Calculated properties

r2SCAN run on InGaZnO4 quenched into the amorphous state at 3 K ps⁻¹, In atom (bonded to 5 O and 1 H; to 5 O without the defect; 1.95 Å from the defect) at interstitial H (charge -1; as H on metal; nearest metals Zn at 1.7 Å, In at 2.0 Å, Ga at 2.4 Å, Zn at 3.0 Å and Ga at 3.1 Å) (remark: such values missed their lab check, which had only other elements; a learned potential made the glass; usually not the lowest form at this charge; the sign means little, as η is near 1) finished: QCC C_Q for In-115 = 224 MHz, η_Q = 0.92